Calculated properties

Crystal & System & Theory & Remark & Result \\
\hline
amorphous InGaZnO_x (In/Ga/Zn molar ratio 1/1/2) & Zn atom (bonded to 4 O; 3.53 Å from the defect) at an O vacancy holding one H (charge -1; as H on metal; the missing O was bonded to 1 In, 1 Ga and 2 Zn; nearest metals In at 2.0 Å, Zn at 2.0 Å, Zn at 2.1 Å, Ga at 2.2 Å and Zn at 3.4 Å) & r2SCAN & not checked against measurements; a learned potential made the glass; metals trap two of the electrons, and in HSE06 such forms are almost never as stable as charge +1; without the cell's charged background, about 0.2 eV higher per unit of positive charge; with the core hole its sign may differ & initial-state chemical shift of the Zn 1s binding energy from its mean in the defect-free film -0.03 eV; initial-state contribution to the Zn 1s binding energy shift, referenced to the same atom with no defect present 0.14 eV \\
bilayer of boron phosphide on MoSSe (S-Mo-Se from the bottom) in AbA Bc stacking & sites lettered from the bottom, anions in capitals, strained to a common lattice & optB86b-vdW & not checked against measurements & potential step ΔV (upper minus lower vacuum) 885.0 mV; interlayer shear mode frequency in the rigid-layer approximation 30.3 cm⁻¹; interlayer breathing mode frequency in the rigid-layer approximation 58.0 cm⁻¹ \\